Within PBEsol, tetragonal PbCs2GeI6 (space group P4/m) is found to have an electron effective mass of 0.17 m₀. Within RPBE, the orthorhombic PtSi (100) surface (film 11.3 angstroms in thickness) is found to have a N(E) within ~0.2 eV of E_F of 0.286 states/eV per atom.